DFT results

Q: What does HSE06+D3(BJ) give for In substituting for Pb in BaPb2C2O6F2 in R-3m (1 in 8) (remark: doubtful: it includes the strain energy of another functional's geometry)?
A: The substitution energy is 1.07 eV.

Q: What does r2SCAN give for the point defect Cl(O) (next to 1 Hf and 1 Zr) in Ba3 Hf2 O9 Zr1 in P-3m1 (1 in 18) (remark: doubtful)?
A: The substitution energy is 4.53 eV.

Task: estimate the r²SCAN+SOC result for Mg substituting for Pd in PdAl in P213 (1 in 16) (remark: doubtful: it includes the strain energy of another functional's geometry).
Answer: substitution energy 1.53 eV

Task: estimate the PET-OMat-S (machine-learned potential) result for Bi substituting for Cu in chalcopyrite CuAlS2 in I-42d (1 in 8).
Answer: substitution energy 3.08 eV

Q: What does r²SCAN+rVV10 give for Sc substituting for V (next to 4 Se and 2 Te) in Mo2V2Se7Te in Cm (1 in 4) (remark: doubtful: it includes the strain energy of another functional's geometry)?
A: The substitution energy is -0.59 eV.

Task: estimate the SevenNet-l3i5 (machine-learned potential) result for the point defect Cu(Ni) in L21 VNi2Al (1 in 16).
Answer: substitution energy 0.38 eV

Q: What does PBEsol give for the point defect Zr(Ti) (next to 8 Ir) in Ir6 Mn1 Ti5 in Immm (1 in 10)?
A: The substitution energy is 0.98 eV.

Task: estimate the PET-OMat-S (machine-learned potential) result for Se substituting for P (next to 2 Al and 2 B) in AlB2P2As in C2 (1 in 12).
Answer: substitution energy 0.59 eV

Task: estimate the PBEsol result for the point defect Pb(Ru) in B2 VRu in Pm-3m (1 in 16).
Answer: substitution energy 2.87 eV

Q: What does MACE-MPA-0 (machine-learned potential) give for the point defect Mg(Al) in Al2 Ga1 In3 N6 in C2 (1 in 8)?
A: The substitution energy is 1.82 eV.

Task: estimate the MACE-MPA-0+D3(BJ) (machine-learned potential) result for the point defect Ba(K) in K1 Li2 Na1 S2 in P4mm (1 in 4).
Answer: substitution energy -0.61 eV

Task: estimate the PET-OMat-S (machine-learned potential) result for the point defect Sc(Pd) in L12 FePd3 (1 in 24).
Answer: substitution energy -1.75 eV

Task: estimate the LDA result for the point defect S(N) (next to 6 Mo) in Mo3 N4 Ti1 in P6_3/mmc (1 in 16) (remark: doubtful: it includes the strain energy of another functional's geometry).
Answer: substitution energy 2.53 eV

Task: estimate the r2SCAN result for the point defect Br(O) in spinel Ni2GeO4 (1 in 16).
Answer: substitution energy 5.08 eV

Q: What does LDA give for the point defect Pb(Mo) in Mo1 W4 in I4/m (1 in 5) (remark: doubtful: it includes the strain energy of another functional's geometry)?
A: The substitution energy is 3.12 eV.

Q: What does rSCAN give for the point defect Al(Si) in Be1 Sb2 Si1 in I-42d (1 in 8) (remark: doubtful: it includes the strain energy of another functional's geometry)?
A: The substitution energy is -0.31 eV.

Q: What does r2SCAN give for Sb substituting for Pb in Cs2PbCrCl6 in I4/m (1 in 4) (remark: doubtful: it includes the strain energy of another functional's geometry)?
A: The substitution energy is 2.01 eV.

Q: What does r²SCAN+rVV10 give for the point defect Li(Zn) (next to 4 Au and 4 Rh) in Au1 Rh3 Zn4 in Pmmm (1 in 16)?
A: The substitution energy is 0.10 eV.

Q: What does MACE-MPA-0 (machine-learned potential) give for the point defect Hf(Y) in P5 Y1 in P2_1/m (1 in 6)?
A: The substitution energy is 1.16 eV.

Task: estimate the LDA result for the point defect Ca(Cu) in stannite-type Cu2CdSnS4 (1 in 8) (remark: doubtful: it includes the strain energy of another functional's geometry).
Answer: substitution energy -1.95 eV

Q: What does r²SCAN+D3(BJ)-ATM+SOC give for the point defect Pt(Zr) (4-fold site) in Ge1 O8 Zr3 in I-42m (1 in 12) (remark: doubtful: it includes the strain energy of another functional's geometry)?
A: The substitution energy is 10.73 eV.

Task: estimate the r2SCAN result for the point defect I(Se) in Cu5 O1 Se2 in P2_1/m (1 in 8).
Answer: substitution energy 0.35 eV

Q: What does HSE06 give for the point defect As(Se) (site 1 of 2) in Mg1 Se4 Te2 Zn5 in P31m (1 in 12) (remark: doubtful: it includes the strain energy of another functional's geometry)?
A: The substitution energy is 2.65 eV.

Task: estimate the r2SCAN result for the point defect Mg(Sc) (11-fold site) in Pt2 Sc4 Zn1 in R-3m (1 in 16).
Answer: substitution energy 0.23 eV